First-principles data

crystal	case	functional	result
[ReO$_3$(O$_2$)]⁻ anion in water	roughly trigonal bipyramidal, singlet, ligand bound by 2 O; ligand, in any protonation state: peroxide	B3LYP-D4/C-PCM with 12 explicit outer waters	mean length of the bonds between Re and ligand O 1.966 Å; average Re–O distance to the oxo ligands 1.727 Å; number of hydrogen bonds donated to outer-sphere water molecules 0.00; number of hydrogen bonds accepted from outer-sphere water molecules 4
[ReO$_3$(H$_3$SiO$_4$)(H$_2$O)$_2$] in aqueous solution	octahedral, singlet, ligand bound by 1 O, protonated at O ×3; ligand, in any protonation state: silicate	B3LYP-D4/C-PCM with 12 explicit outer waters	mean length of the bonds between Re and ligand O 1.958 Å; average Re–O distance to the oxo ligands 1.725 Å; average Re–O distance to the coordinated water molecules 2.259 Å; number of hydrogen bonds donated to outer-sphere water molecules 6; number of hydrogen bonds accepted from outer-sphere water molecules 5